Simulation summary

## the gas-phase ligand exchange ZrCl4 + AlH(CH3)2 → ZrHCl3 + Al(CH3)2Cl
ωB97X-D3(BJ) results
reacting Zr-Cl bond length in reactant 1: 2.31 Å
Mayer bond order of the reacting Zr-Cl bond in the first reactant: 1.12
Zr Hirshfeld charge (first reactant): 0.63 e
internuclear distance of the reacting Al–H bond in the second reactant: 1.59 Å
Mayer bond order (MBO) of the reactive Al–H bond in the second reactant: 0.94
Hirshfeld atomic charge q(Al) in the second reactant: 0.55 e